Simulation summary

r2SCAN gives tetragonal Al1 In4 Mg5 (P4/mmm, No. 123) an average volume per atom of 22.0 Å³/atom.

rVV10 predicts that a neutral vanadium-on-Hf antisite defect in trigonal Ga2 Hf1 N2 V3 (P3m1, No. 156) (calculated in a cell of 32 atoms) has a D(E) averaged from about 0.4 eV below to about 0.4 eV above EF of 0.721 states/eV per atom.

PBEsol predicts that tetragonal Au4 Hf1 Sc1 (110) (P4/mmm, No. 123) (t_film = 9.9 Å) (remark: doubtful: the k-mesh, or the interpolation on it, may be too coarse) has a D(E) averaged from about 0.2 eV below to about 0.2 eV above EF of 0.568 states/eV per atom.

PBEsol gives orthorhombic C4 Mo2 Nb1 W1 (Imm2, No. 44) a heat of formation of -0.22 eV/atom.

HSE06 gives a neutral Zr-on-Hf antisite defect (Zr_Hf) in tetragonal Al1 Hf1 In1 Zr1 (P4mm, No. 99) (32-atom cell, μi = μi(pure element)) (remark: doubtful: it includes the strain energy of another functional's geometry) a formation energy E_f of -0.32 eV.

r2SCAN gives a neutral Sn-on-Mg antisite (5-fold site) in SrMg2Sn2 (P4/nmm) (30-atom cell) a mean outward NN displacement Δr around the defect of 0.076 Å and a maximum displacement of a host atom from its unrelaxed position of 0.092 Å.

r2SCAN predicts that Zn at the Al position (Zn_Al) in monoclinic Al1 Cu1 S1 Se1 (Cc, No. 9) (1 out of 10) has a calculated widest DOS gap near the Fermi level EF of 1.910 eV and a calculated gap between the highest occupied and lowest unoccupied levels of 0.000 eV.

r2SCAN gives Ta at the Cd position (Ta_Cd) in B1 CdO (1 out of 16) a D(E) averaged from about 0.4 eV below to about 0.4 eV above EF of 0.087 states/eV per atom.

r²SCAN+rVV10 gives Cd at the In position (Cd_In) in rhombohedral Al1 In3 O8 Zn2 (R-3m, No. 166) (1 out of 6) a total magnetic moment per cell of 1 Bohr magnetons and a highest spin moment of any atom of 0.162 Bohr magnetons.

r2SCAN gives the (100) surface of Mg2CdZn2S5 (I-4m2) (5.9 Å film) an electron affinity of 3.39 eV.

HSE06 predicts that monoclinic Hg1 I2 Pb2 S2 (010) (C2/m, No. 12) (t_film = 8.9 Å) has an E_vac − E_VBM of 6.22 eV.

PET-MAD-S 1.6 (machine-learned potential) predicts that Cl substituting for Te in rock-salt SnTe (Fm-3m) (1 in 16) has a substitution energy E_sub of -0.45 eV.

r2SCAN gives the (110) surface of TiIrZn2 (F-43m) (10.8 Å film) an average nearest-neighbor distance ⟨dNN⟩ of 2.583 Å, a z_max − z_min of the slab's atomic positions of 8.764 Å and a minimum distance between any two atoms of 2.488 Å.

r²SCAN+rVV10 gives cubic Au1 Pd7 (Fm-3m, No. 225) a D(E) averaged from about 0.4 eV below to about 0.4 eV above EF of 1.465 states/eV per atom.

HSE06 predicts that a neutral Pd vacancy defect (Va_Pd) (site 4 of 5) in tetragonal Cr1 Pd14 V1 (P4/mmm, No. 123) (calculated in a cell of 32 atoms) has a D(E) averaged from about 0.4 eV below to about 0.4 eV above EF of 0.588 states/eV per atom, a spin polarization near the Fermi level of 39.46 % and a highest spin moment of any atom of 3.444 Bohr magnetons.

PBEsol+SOC predicts that a (001) film of Co2Pt (about 11 Å thick) has a vacuum work function of 5.14 eV.

r2SCAN predicts that a neutral S vacancy defect (Vac_S) (site 6 of 6) in monoclinic Cd1 S3 Zn2 (Cm, No. 8) (36-atom cell, μi = μi(pure element)) has a formation energy E_f of 2.38 eV.

HSE06 gives tetragonal Ag3 Pt2 (101) (I4/mmm, No. 139) (t_film = 11.0 Å) (remark: doubtful: it includes the strain energy of another functional's geometry) a surface formation energy of 1.14 J/m².

HLE17 predicts that SbSeO (C2) has a calculated band gap of 1.25 eV.

r2SCAN gives hexagonal P1 Ru1 Ti1 (10-10) (P-62m, No. 189) (t_film = 16.1 Å) a D(E) averaged from about 0.2 eV below to about 0.2 eV above EF of 0.674 states/eV per atom.

HSE06 gives monoclinic Sb2 Ti1 Zr1 (001) (P21, No. 4) (t_film = 11.0 Å) a vacuum work function of 3.96 eV.

r2SCAN gives HfTiNbSi6 (Imm2) a heat of formation of -0.34 eV/atom.

PET-OMAD-S (machine-learned potential) predicts that Ge substituting for Be in wurtzite BeO (P63mc) (1 in 36) has a substitution energy E_sub of 6.29 eV.

r2SCAN predicts that tetragonal Cl2 Cr1 F4 La1 (I4/mmm, No. 139) (remark: doubtful: the cell and its end members may not have kept one structure) has a ΔE_mix vs. Fm-3m LaCrF6 and Fm-3m LaCrCl6 of -14.12 meV atom⁻¹.